Simulation summary

wurtzite Al0.75Sc0.25N with Hf on 6.25% of the cation sites and compensating vacancies on 2.08% of the cation sites, (0001) film at -1% biaxial strain, one quasi-random Al32Sc12Hf3N48 cell | DFT-r2SCAN (remark: not checked against measurements) | basal-plane static dielectric constant at fixed strain 9.37 | static dielectric constant parallel to c at constant strain, ε∥^S 14.36
pair of neutral B and Lu atoms in vacuum, lowest electronic state found, relative to the separate atoms | scalar-relativistic r²SCAN (remark: not checked against measurements) | two-body interaction energy at 0.15 Å separation 10521.4 eV | two-body interaction energy at 0.2 Å separation 5797.7 eV | two-body interaction energy at 0.25 Å separation 3507.5 eV | two-body interaction energy at 0.3 Å separation 2278.2 eV | two-body interaction energy at 0.35 Å separation 1544.2 eV | two-body interaction energy at 0.4 Å separation 1072.6 eV
baddeleyite (ZrO2), Zr-site Ba | DFT-HSE06 | d_min(Ba–O), q = -1 2.38 Å | displacement of Ba from the lattice site in charge state -1 0.39 Å | d_min(Ba–O), q = -2 2.35 Å | displacement of Ba from the lattice site in charge state -2 0.23 Å
loss of one H atom from adsorbed H2O to the N/Ti-terminated TiN(100) surface, leaving OH* and H* | r²SCAN+rVV10//rev-vdW-DF2 (remark: the same calculation in rev-vdW-DF2 missed its lab check) | Ea from the adsorbed reactant 0.39 eV | transition-state level on the energy profile, with the gas-phase reactant as zero -0.32 eV
β-Ga2O3 [C2/m], As on O's site, on the O site with 3 Ga neighbours at a mean 1.91 Å, net spin 1 μB at charge 0 and 0 μB at charge -1 | DFT-r2SCAN (remark: one charge is never the lowest (negative U); the host also self-traps holes; such energies were too low in their lab check) | vertical photoluminescence energy for hole capture at charge -1 1.16 eV
aqueous cleavage of the Ge-Ge bond of GeH3-GeH3 (a cluster model of germanium) by HF2⁻, 3 further explicit waters, etchant at 1 mol/L, direct path with no adduct | PBE0-D3(BJ)/SMD//B3LYP-D4 (remark: this method missed its lab check; rough, as its top isn't a saddle; ωB97M-V's barriers for Ge and SiGe are far above those from measured etch rates) | Gibbs free energy barrier at 25 °C (largest rise from the reactants or any preceding minimum) 151.0 kJ mol⁻¹ | log10 of the Eyring rate constant per bond (s⁻¹) at 25 °C and 1 M etchant -13.7
aluminum on Ru sites in the RuAl(110) / Ti-terminated TiN(111) coincidence interface, substituting on the most compressed Ru site, one antisite atom per 1.64 nm², matched at 13:21 surface cells, rotated by 11.3°, TiN strained by 1.7% and -1.2% | DFT-r2SCAN (remark: not checked against measurements; an idealized interface, with no sites tried inside the TiN) | segregation energy relative to a substitutional site in bulk RuAl (negative = favorable segregation) 0.27 eV
gas-phase dissociative electron attachment e⁻ + SnMe2I → SnMe2⁻ + I | ωB97M-V//ωB97X-D3(BJ) (remark: not checked against measurements) | thermochemical onset at 0 K 1.04 eV
H2O on clean InP(110), coverage 0.68 per nm², intact | r²SCAN+rVV10 | closest bonding distance of adsorbate O to surface In 2.35 Å | largest O-H bond length change upon adsorption 0.017 Å
amorphous InZnO_x (In/Zn = 2/1), In atom (bonded to 6 O; to 5 O without the defect; 2.55 Å from the defect) at interstitial H (charge -1; as a hydroxyl; nearest metals In at 2.5 Å, In at 2.8 Å, In at 2.8 Å, In at 3.1 Å and In at 3.4 Å) | LAK on r²SCAN geometries (remark: such values missed their lab check, which had only other elements; a learned potential made the glass; metals trap two of the electrons, and in HSE06 such forms are almost never as stable as charge +1; includes a lasting rearrangement of the glass) | ¹¹⁵In nuclear quadrupole coupling constant (C_Q) 110 MHz
tetragonal (P42/nmc) ZrO2 with Sc on 3.12% of the cation sites and Ta on 3.12% of the cation sites, stress-free, one quasi-random Zr30ScTaO64 cell | DFT (LDA) (remark: not checked against measurements) | orientationally averaged ε∞ 5.60
N2 on Si-terminated RhSi(011) (MnP prototype, axes b < a < c) | r²SCAN+rVV10//rev-vdW-DF2 (remark: the same calculation in rev-vdW-DF2 missed its lab check on binding energies) | adsorption free energy in the harmonic approximation at 200 °C and 10 Pa 0.74 eV | adsorption free energy in the harmonic approximation at 300 °C and 10 Pa 0.91 eV | adsorption free energy in the harmonic approximation at 400 °C and 10 Pa 1.07 eV
MoOCl4* → MoCl4* + O* on Mo(110) precovered with 10.7 O/nm², 1.12 nm² cell | RPBE//rev-vdW-DF2 (remark: the layer has a lower arrangement that the search missed; the barrier may be far too high, as the path may not begin at the reactant's lowest pose; the layer rearranges into a higher form than its reference, and a lower one may exist) | transition-state level on the energy profile, with the gas-phase reactant as zero 0.54 eV | ΔEa,app (covered − clean), with gas-phase reference states 4.30 eV
a-MoO3 with 4.1 OH/nm² (Mo native oxide model), reaction O-H* + MoF6 → O-MoF5* + HF, 1.46 nm² cell | optB88-vdW//r²SCAN+rVV10 (remark: not checked against measurements; one patch of a glass that a learned potential made) | reaction energy between isolated reactants and isolated products -0.06 eV
dissociative (e,2e) reaction of gas-phase RuH leading to H⁺ and atomic Ru | r²SCAN-D4//ωB97X-D3(BJ) (remark: not checked against measurements; an atom's spin-orbit lowering may be too small) | thermochemical onset at 0 K 16.31 eV
O vacancy with added 2 H near the interface of orthorhombic Hf0.5Zr0.5O2(100) on amorphous SiO2, 0.3 Å into the orthorhombic Hf0.5Zr0.5O2 from interface 1 | DFT-r2SCAN (remark: one site in one model; the passivant doesn't stay bonded at the defect; not checked against measurements) | binding energy (positive if bound) relative to 2 separate atoms of interstitial H 2.8 Å into the amorphous SiO2 (Fermi level at the VBM of orthorhombic Hf0.5Zr0.5O2) -0.02 eV